First-principles data

## AgCu (Pm-3m)
DFT-LDA results
formation enthalpy: 0.11 eV per atom

## Ti4Mn (I4/m)
vdW-DF-C09 results
remark: doubtful: it includes the strain energy of another functional's geometry
formation enthalpy: -0.13 eV per atom

## LaCN2I (P21/m)
DFT (PBEsol) results
formation enthalpy: -1.07 eV per atom

## TiPd2Sb (P4/mmm)
PET-OMAD-S (machine-learned potential) results
formation enthalpy: -0.52 eV per atom

## La2Ag6AlGa3 (P-6m2)
hybrid DFT (HSE06) results
formation enthalpy: -0.29 eV per atom

## InNbS4 (P2/c)
DFT (r2SCAN) results
formation enthalpy: -0.84 eV per atom

## MgCdHg2S4 (Cm)
DFT (PBEsol) results
formation enthalpy: -0.61 eV per atom

## ScPd5As (P4/mmm)
AM05 results
formation enthalpy: -0.72 eV per atom

## Li5Cl4F (R-3m)
DFT (r2SCAN) results
formation enthalpy: -2.22 eV per atom

## Mg2Hg3S4Te (R3m)
DFT (r2SCAN) results
formation enthalpy: -0.65 eV per atom

## NaSnAs (P63mc)
rev-vdW-DF2 results
formation enthalpy: -0.33 eV per atom

## Mg4LiAg2 (R-3m)
hybrid DFT (HSE06) results
remark: doubtful: it includes the strain energy of another functional's geometry
formation enthalpy: -0.14 eV per atom

## WRhCu2 (P4/mmm)
PET-MAD-S 1.6 (machine-learned potential) results
formation enthalpy: 0.31 eV per atom

## LaAuCdGe2 (I-4m2)
DFT (r2SCAN) results
formation enthalpy: -0.54 eV per atom

## TiGeSi (P4/mmm)
PET-OMat-S (machine-learned potential) results
formation enthalpy: -0.30 eV per atom

## TiMoS3Se (P3m1)
DFT (PBEsol) results
remark: doubtful: it includes the strain energy of another functional's geometry
formation enthalpy: -1.02 eV per atom

## Sc4AsS3 (I4/mmm)
DFT-LDA results
formation enthalpy: -2.06 eV per atom

## SrCa4CdS6 (C2/m)
PET-OMAD-S (machine-learned potential) results
formation enthalpy: -1.92 eV per atom

## KLaSn2O6 (C2/m)
MACE-MPA-0 (machine-learned potential) results
formation enthalpy: -2.18 eV per atom

## Hf2As3S (P4mm)
MACE-MPA-0 (machine-learned potential) results
formation enthalpy: -0.88 eV per atom

## TiZnAl (P-6m2)
DFT-LDA results
formation enthalpy: -0.35 eV per atom

## Sr2Cu2PAs (P-6m2)
DFT (PBEsol) results
formation enthalpy: -0.83 eV per atom

## Sr2SiN2F2 (P-3m1)
PET-MAD-S 1.6 (machine-learned potential) results
formation enthalpy: -2.20 eV per atom

## CaPdO3 (P63mc)
DFT-LDA results
remark: doubtful: it includes the strain energy of another functional's geometry
formation enthalpy: -1.64 eV per atom